| compound | space group | system | functional | remark | result |
|---|---|---|---|---|---|
| B_Zr in a-Ni50Zr50 | - | mean value over the sites sampled | r2SCAN | a learned potential made the glass | Bader charge of B -0.74 e; volume of the Bader basin of B 10.8 Å3; magnetic moment of B 0 μ_B; d_min(B–X), X = any neighbouring atom 1.95 angstrom |
| near-interfacial V_O (F added) in Si4O5N2/Si(001) | - | depth in a-Si4O5N2 = 1.5 Å, relative to interface 1 | HSE06 | one site in one model; the passivant doesn't stay bonded at the defect | total spin magnetisation in charge state -1 0.00 μ_B; d_min of the F atom (bond to Si, q = -1) 1.706 angstrom; IAO charge of the F atom, charge state -1 -0.57 e |
| bilayer of H-MoSeTe (Se-Mo-Te from the bottom) on H-MoSeTe (Te-Mo-Se from the bottom) in AbA CbC stacking | - | bottom-up stacking notation, uppercase anions | HSE06-D3(BJ) on r2SCAN+rVV10 geometries | not checked against measurements; sensitive to the layer spacing, which this method didn't relax | energy relative to AbA BaB stacking 4.71 meV per unit cell |
| gas-phase proton-transfer reaction W(CH3O)2Br3 + CH3OH → W(CH3O)3Br2 + HBr | - | - | transition-state theory with Eckart tunneling on ωB97M-V//ωB97X-D3(BJ) | this method missed its lab check on rates; overstated, as the saddle lies below the reactants; strong spin-orbit coupling is left out | log10 per-collision reaction probability (HPL, 100 °C) -4.6; log10 per-collision reaction probability (HPL, 200 °C) -4.8; log10 per-collision reaction probability (HPL, 300 °C) -4.9; log10 per-collision reaction probability (HPL, 400 °C) -5.0 |
| O-site N near the a-HfO2/a-SiO2 interface | - | 0.7 Å from interface 1 in a-HfO2, coordinated by 1 Hf and 1 Si | HSE06 | one site in one model; the glass itself may hold the carrier; not converged with the cell's size; this method missed its lab check | E(+2/+1) − EV, with EV of amorphous HfO2 0.96 eV; energy from the +2/+1 transition level up to the amorphous HfO2 CBM 4.59 eV; E(+2/+1) − EV, with EV of amorphous SiO2 1.79 eV; energy from the +2/+1 transition level up to the amorphous SiO2 CBM 5.69 eV |
| zinc-blende GaAs | F-43m | Pt on Ga's site, charge +1, spin 1, about Cs symmetry, nucleus: As with 1 Pt at 2.43 Å and 3 Ga at 2.46 to 2.50 Å, 2.43 Å from the atom with the most spin, mean of 2 alike | DD-PBE0 on HSE06 geometries | the ground state is unsure; sensitive to the k-mesh | ⁷⁵As nuclear quadrupole coupling constant 41.4 MHz; spin-up minus spin-down electron count in the atom's Voronoi cell 0.176 electrons |
| amorphous In-Ga-Zn oxide (In:Ga:Zn = 2:3:1) | - | In atom (neighbours O at 2.08, 2.09, 2.11, 2.16 and 2.29 Å; nearest metal Ga at 3.00 Å; 2.31 Å from the defect) at an O vacancy (charge +2; the missing O was bonded to 2 In and 2 Ga; nearest metals Ga at 2.1 Å, In at 2.3 Å, Ga at 2.4 Å, In at 2.7 Å and Ga at 3.3 Å) | HSE06 on r2SCAN geometries | such values missed their lab check, which had only other elements; a learned potential made the glass | QCC C_Q for In-115 -229 MHz; electric-field-gradient (EFG) asymmetry η 0.59 |
| Br on Al3Ti(110), Al-terminated and precovered with 8.6 Br adatoms/nm² | - | 1.4 nm² surface supercell | r2SCAN+rVV10//rev-vdW-DF2 | the same calculation in rev-vdW-DF2 missed its lab check on clean surfaces; the surface itself rearranges; the layer rearranges into a lower form than its reference; an adsorbed state may be short-lived; the layer has a lower arrangement that the search missed; may include a further rebuilding of the surface | adsorption energy, with more negative values meaning stronger binding -1.87 eV; change in adsorption energy relative to the clean surface (positive = weaker binding) 1.41 eV |